| Compound | Space group | Functional | Remark | Result |
|---|---|---|---|---|
| Cu3Se2 | P-421m | r2SCAN meta-GGA | - | elastic constant (C11) 118 GPa; elastic constant (C12) 51.3 GPa; elastic constant (C13) 72.7 GPa; elastic constant (C33) 121 GPa; elastic constant (C44) 26.7 GPa; elastic constant (C66) 19.8 GPa |
| EuIr₂Ge₂ | I4/mmm | r2SCAN meta-GGA | - | elastic constant (C11) 249 GPa; elastic constant (C12) 92.6 GPa; elastic constant (C13) 71.5 GPa; elastic constant (C33) 175 GPa; elastic constant (C44) 77.1 GPa; elastic constant (C66) 106 GPa |
| Na₂CoGeO₄ | Pc | r2SCAN+U | - | elastic constant (C44) 38.8 GPa; elastic constant (C55) 39.3 GPa; elastic constant (C66) 20.0 GPa; elastic constant (C15) 1.2 GPa; elastic constant (C25) 1.6 GPa; elastic constant (C35) -0.9 GPa |
| Ba4Ga5 | P63/mmc | r2SCAN meta-GGA | - | elastic constant (C11) 64.7 GPa; elastic constant (C12) 13.2 GPa; elastic constant (C13) 14.9 GPa; elastic constant (C33) 57.0 GPa; elastic constant (C44) 21.7 GPa |
| Sn3Se3S | P21/m | r2SCAN+rVV10 | - | elastic constant (C46) -4.9 GPa |
| Ba₂Bi₂S₅ | C2/m | r2SCAN+rVV10 | - | elastic constant (C46) -1.3 GPa |
| Pt₅Ga | C2/m | r2SCAN meta-GGA | - | elastic constant (C44) 59.6 GPa; elastic constant (C55) 39.8 GPa; elastic constant (C66) 73.7 GPa; elastic constant (C15) 19.6 GPa; elastic constant (C25) 13.6 GPa; elastic constant (C35) -24.7 GPa |
| Zr5MoZn4 | P4/mmm | r2SCAN meta-GGA | - | elastic constant (C11) 172 GPa; elastic constant (C12) 97.5 GPa; elastic constant (C13) 94.1 GPa; elastic constant (C33) 148 GPa; elastic constant (C44) 51.7 GPa; elastic constant (C66) 68.7 GPa |
| HfNiRuZn | Pmmm | r2SCAN meta-GGA | - | elastic constant (C44) 108 GPa; elastic constant (C55) 110 GPa; elastic constant (C66) 89.7 GPa |
| Ca₃Y₃MgSe₈ | R3̄m | r2SCAN+rVV10 | - | elastic constant (C11) 111 GPa; elastic constant (C12) 32.0 GPa; elastic constant (C13) 39.6 GPa; elastic constant (C33) 92.2 GPa; elastic constant (C44) 47.1 GPa; elastic constant (C14) -15.2 GPa |
| Pd8SbAs2 | C2/m | r2SCAN meta-GGA | - | elastic constant (C44) 30.6 GPa; elastic constant (C55) 26.3 GPa; elastic constant (C66) 50.8 GPa; elastic constant (C15) -14.3 GPa; elastic constant (C25) 9.7 GPa; elastic constant (C35) 1.0 GPa |
| Y₂PtAgGa₄ | Amm2 | r2SCAN meta-GGA | - | elastic constant (C44) 48.1 GPa; elastic constant (C55) 65.4 GPa; elastic constant (C66) 83.0 GPa |
| Nb₄InC₂As | P6̄m2 | r2SCAN meta-GGA | - | elastic constant (C11) 300 GPa; elastic constant (C12) 81.6 GPa; elastic constant (C13) 150 GPa; elastic constant (C33) 290 GPa; elastic constant (C44) 131 GPa |
| Fe₃Co₂ | I4/mmm | r2SCAN meta-GGA | - | elastic constant (C11) 296 GPa; elastic constant (C12) 155 GPa; elastic constant (C13) 144 GPa; elastic constant (C33) 287 GPa; elastic constant (C44) 138 GPa; elastic constant (C66) 141 GPa |
| Rb₂(NH₃)₂C₂ | C2/m | r2SCAN meta-GGA | - | elastic constant (C11) 19.4 GPa; elastic constant (C12) 20.2 GPa; elastic constant (C13) 12.0 GPa; elastic constant (C22) 36.0 GPa; elastic constant (C23) 13.8 GPa; elastic constant (C33) 40.2 GPa |
| Y2Ti2O5Se2 | I4/mmm | r2SCAN meta-GGA | - | elastic constant (C11) 238 GPa; elastic constant (C12) 68.4 GPa; elastic constant (C13) 55.9 GPa; elastic constant (C33) 57.5 GPa; elastic constant (C44) 45.9 GPa; elastic constant (C66) 107 GPa |
| Fe₃PdSb₈ | P2/m | r2SCAN meta-GGA | - | elastic constant (C44) 45.6 GPa; elastic constant (C55) 92.6 GPa; elastic constant (C66) 79.7 GPa; elastic constant (C15) -6.5 GPa; elastic constant (C25) -8.2 GPa; elastic constant (C35) 5.6 GPa |
| TiPd₂Zn₃ | P4mm | r2SCAN meta-GGA | elastically unstable | elastic constant (C11) 145 GPa; elastic constant (C12) 147 GPa; elastic constant (C13) 122 GPa; elastic constant (C33) 177 GPa; elastic constant (C44) 68.0 GPa; elastic constant (C66) 97.5 GPa |
| SbOSe | C2 | r2SCAN+rVV10 | - | elastic constant (C46) 1.3 GPa |
| La₃Ir₂Pt₂Ge₄ | Immm | r2SCAN meta-GGA | - | elastic constant (C11) 163 GPa; elastic constant (C12) 95.8 GPa; elastic constant (C13) 85.8 GPa; elastic constant (C22) 214 GPa; elastic constant (C23) 111 GPa; elastic constant (C33) 206 GPa |
| Ca2MgPt2Ga3 | Cm | r2SCAN meta-GGA | - | elastic constant (C11) 84.6 GPa; elastic constant (C12) 45.7 GPa; elastic constant (C13) 31.4 GPa; elastic constant (C22) 137 GPa; elastic constant (C23) 74.8 GPa; elastic constant (C33) 94.7 GPa |
| Ca₂Mg₃Au₂ | C2/m | r2SCAN meta-GGA | - | elastic constant (C11) 68.4 GPa; elastic constant (C12) 41.0 GPa; elastic constant (C13) 27.4 GPa; elastic constant (C22) 78.4 GPa; elastic constant (C23) 43.1 GPa; elastic constant (C33) 79.5 GPa |
| CaPtO₃ | P6₃22 | r2SCAN meta-GGA | - | elastic constant (C11) 135 GPa; elastic constant (C12) 73.7 GPa; elastic constant (C13) 69.5 GPa; elastic constant (C33) 345 GPa; elastic constant (C44) 47.4 GPa |
| Cu₃Fe₂(SeO₃)₆ | P2₁/c | r2SCAN+U | - | elastic constant (C44) 46.4 GPa; elastic constant (C55) 35.8 GPa; elastic constant (C66) 26.6 GPa; elastic constant (C15) 8.8 GPa; elastic constant (C25) 0.1 GPa; elastic constant (C35) 6.6 GPa |